Formula  Case  Functional  Remark  Activation energy barrier (E_a) [eV]  Reverse activation energy from the adsorbed products [eV]
Si(001)-2×1:H (otherwise fully H-covered) at −3.0% in-plane strain  reaction Cl* + H* → HCl(g) (recombinative desorption) with one atom from each of two neighbouring top atoms that aren't dimerised (SiH-Cl and SiH-H), cell cross-section 2.22 nm² parallel to the surface  rev-vdW-DF2//r2SCAN+rVV10  r2SCAN+rVV10 missed its lab check on barriers; a lower path may exist  1.89  1.21